MoF6 adsorbed on Mo(321) already carrying 10.8 F adatoms per square nanometre, lateral cell area: 1.11 nm² by rev-vdW-DF2 (remark: it may split as it lands) => shortest F-Mo distance (adsorbate F, surface Mo) 2.38 Å, longest molybdenum-fluorine bond length in the adsorbate 2.06 Å